We ran r2SCAN on TlPbGaCl₆ (space group No. 143) and found that its hole effective mass m_h* harmonically averaged over directions is 2.091 mₑ.
We ran HLE16 on AuGaSe₂O₈ (space group No. 12) (remark: doubtful) and found that its hole effective mass m_h* harmonically averaged over directions is 5.624 mₑ.
When HfTi3N4Br4 (space group Pm) is calculated with r2SCAN+D3(BJ), the hole effective mass m_h* harmonically averaged over directions is 1.194 mₑ, the maximum zone-centre vibrational frequency of the computational cell is 724.9 cm^-1 and the formation energy referenced to the R3̄m phases of TiNBr and HfNBr is 13.50 meV/atom.
We ran r2SCAN+SOC on BaIn2TeSe3 (space group C2) and found that its hole effective mass m_h* harmonically averaged over directions is 0.670 mₑ and its formation energy referenced to the I422 phases of BaIn₂Te₄ and BaIn₂Se₄ is 11.62 meV/atom.
When SnTl₂Se₂O₈ (space group No. 166) is calculated with r2SCAN (remark: doubtful: two programs disagree under PBEsol), the hole effective mass m_h* harmonically averaged over directions is 2.282 mₑ.
We ran LDA on Al₄SeS₃Cl₄ (space group No. 156) and found that its hole effective mass m_h* harmonically averaged over directions is 1.168 mₑ, its maximum zone-centre vibrational frequency of the computational cell is 579.7 cm^-1 and its formation energy referenced to the P3m1 phases of AlSCl and AlSeCl is 2.123 meV/atom.
We ran rVV10 on HfZr2S4Se2 (space group P-3m1) and found that its hole effective mass m_h* harmonically averaged over directions is 0.322 mₑ, its Hill-averaged shear modulus G_H is 23.92 GPa, its VRH-averaged elastic modulus E is 59.34 GPa, its elastic stiffness constant C11 is 124.8 GPa and its elastic stiffness constant C12 is 26.87 GPa.
We ran r2SCAN+rVV10 on LiAuP₂ (space group No. 12) and found that its hole effective mass m_h* harmonically averaged over directions is 0.287 mₑ.